DFT results

DFT (r2SCAN) run on a C dangling bond (backed by three Si) near the interface of SiO2 on the polar faces of 4H-SiC, 0.8 Å into the 4H-SiC from interface 2, the C face, (000-1), of 4H-SiC against SiO2, total charge 0, reaction: C-H + H2O → C-OH + H2 (remark: one path at one site in one model; not checked against measurements) finished: ΔE‡ (forward) = 4.09 eV, reverse energy barrier = 1.81 eV, reaction energy = 2.29 eV
r2SCAN+rVV10 run on a Si dangling bond (backed by three Si) near the interface of Al2O3 on Si(001), 0.9 Å into the Si from interface 1, the upper (001) face of Si against Al2O3, total charge 0, reaction: Si• + NH3 → Si-NH2 + H (remark: one path at one site in one model; the bonds that change differ from those named; the released atom ends up bonded, not free; not checked against measurements) finished: ΔE‡ (forward) = 1.72 eV
DFT (r2SCAN) run on •N≡Ga3 center near the SiO₂ interface with polar GaN surfaces, 0.8 Å into the GaN from interface 2, the N face, (000-1), of GaN against SiO2, total charge 0, reaction: N• + H2 → N-H + H (remark: one path at one site in one model; the reactants have a lower arrangement; not checked against measurements) finished: ΔE‡ (forward) = 0.03 eV, reaction energy = -0.62 eV
r2SCAN+rVV10 run on an O vacancy near the interface of SiO2 on Si(001), 0.0 Å into the Si from interface 1, total charge 0, reaction: Si-Si + H2O → Si-OH + H-Si (remark: one path at one site in one model; may include a change elsewhere in the stack; an end point may not be fully relaxed; not checked against measurements) finished: ΔE‡ (forward) = 2.16 eV, reverse energy barrier = 2.29 eV, reaction energy = -0.14 eV
hybrid DFT (HSE06) run on a Si dangling bond (backed by two N and one O) near the interface of Si4O5N2 on Si(001), 1.9 Å into the amorphous Si4O5N2 from interface 1, total charge 0, reaction: Si-H → bare Si + H on a nearby anion (remark: one path at one site in one model; not checked against measurements) finished: ΔE‡ (forward) = 3.39 eV, reverse energy barrier = 0.68 eV, reaction energy = 2.71 eV
hybrid DFT (HSE06) run on near-interface indium dangling bond (backed by two phosphorus atoms and one oxygen atom) in a stack of Al₂O₃ on indium-terminated InP(001), 0.4 Å into the InP from interface 2, the lower cation-terminated (001) face of InP against Al2O3, total charge 0, reaction: In-H → bare In + H in a nearby bond (remark: one path at one site in one model; the bonds that change differ from those named; not checked against measurements) finished: ΔE‡ (forward) = 1.21 eV
HISS run on a Si dangling bond (backed by two Si and one O) near the interface of HfO2/SiO2 on Si(001), 0.5 Å into the Si from interface 4, the lower (001) face of Si against SiO2, total charge 0, reaction: among the atoms of Si-H + HF, a step that breaks Si-H, O-H and Hf-F and forms Si-F, Hf-H and H-H (remark: one path at one site in one model; a more direct path may be much lower; the start differs between HSE06 and r2SCAN; not checked against measurements) finished: ΔE‡ (forward) = 3.32 eV
hybrid DFT (HSE06) run on oxygen vacancy (V_O) close to the interface between amorphous Al₂O₃ and amorphous InGaZn₄O₇, 2.1 Å into the amorphous Al2O3 from interface 2, total charge +2, reaction: H in the O vacancy + H on a nearby anion → the vacancy + H2 (remark: one path at one site in one model; not checked against measurements) finished: ΔE‡ (forward) = 1.42 eV
DFT (r2SCAN) run on regular Zn–O bond near the a-SiO₂/a-InGaZnO₄ interface (model 2), 0.1 Å into the amorphous SiO2 from interface 1, total charge 0, reaction: Zn-O + HF → Zn-F + H-O (remark: one path at one site in one model; may include a change elsewhere in the stack; not checked against measurements) finished: ΔE‡ (forward) = 0.45 eV, reverse energy barrier = 0.97 eV, reaction energy = -0.51 eV
HISS run on regular Si-O bond near the interface of SiO2 on Si0.75Ge0.25(001) strained to Si, 0.6 Å into the Si0.75Ge0.25 from interface 1, total charge 0, reaction: Si-O + H2 → Si-H + H-O (remark: one path at one site in one model; the reactants have a lower arrangement; not checked against measurements) finished: ΔE‡ (forward) = 2.44 eV, reaction energy = 1.64 eV
r2SCAN+rVV10 run on •N=Si2 center near the Si₃N₄ interface with polar GaN surfaces, 2.7 Å into the amorphous Si3N4 from interface 1, the Ga face, (0001), of GaN against Si3N4, total charge 0, reaction: N• + H2 → N-H + H (remark: one path at one site in one model; the released atom ends up bonded, not free; not checked against measurements) finished: ΔE‡ (forward) = 0.32 eV, reverse energy barrier = 1.79 eV, reaction energy = -1.47 eV
HISS run on an O vacancy near the interface of Al2O3 on Ge(001), 0.4 Å into the amorphous Al2O3 from interface 1, the upper (001) face of Ge against Al2O3, total charge 0, reaction: among the atoms of the O vacancy + H2, a step that breaks Ge-H, Ge-H and Al-O and forms Ge-H, Ge-H, Ge-O, O-Al, Al-O and Al-H (remark: one path at one site in one model; a more direct path may be much lower; not checked against measurements) finished: ΔE‡ (forward) = 1.60 eV, reverse energy barrier = 0.84 eV
hybrid DFT (HSE06) run on oxygen vacancy (V_O) close to the interface between amorphous Al₂O₃ and amorphous InGa₃Zn₂O₈, 0.8 Å into the amorphous InGa3Zn2O8 from interface 2, total charge +2, reaction: H in the O vacancy + H on a nearby anion → the vacancy + H2 (remark: one path at one site in one model; the reactants have a lower arrangement; not checked against measurements) finished: ΔE‡ (forward) = 0.65 eV, reaction energy = -0.55 eV
DFT (r2SCAN) run on •N=Si2 center near the Si₃N₄ interface with polar Al₀.₂₅Ga₀.₇₅N surfaces, 5.2 Å into the amorphous Si3N4 from interface 1, the metal face, (0001), of Al0.25Ga0.75N against Si3N4, total charge 0, reaction: N• + H2 → N-H + H (remark: one path at one site in one model; not checked against measurements) finished: ΔE‡ (forward) = 0.64 eV, reverse energy barrier = 0.71 eV, reaction energy = -0.07 eV
RPBE run on model 2 of the a-HfO₂/a-SiO₂ interface with a nearby oxygen vacancy, 1.2 Å into the amorphous SiO2 from interface 1, total charge 0, reaction: Si-Si + a free H atom → Si• + H-Si, or a bridge of H (remark: one path at one site in one model; not checked against measurements) finished: ΔE‡ (forward) = 0.15 eV, reverse energy barrier = 0.66 eV, reaction energy = -0.51 eV
hybrid DFT (HSE06) run on oxygen vacancy (V_O) close to the interface between amorphous La₂O₃ and amorphous SiO₂, 1.8 Å into the amorphous La2O3 from interface 1, total charge +2, reaction: H in the O vacancy + H on a nearby anion → the vacancy + H2 (remark: one path at one site in one model; an end point may not be fully relaxed; may include a change elsewhere in the stack; not checked against measurements) finished: ΔE‡ (forward) = 0.66 eV, reverse energy barrier = 0.10 eV, reaction energy = 0.56 eV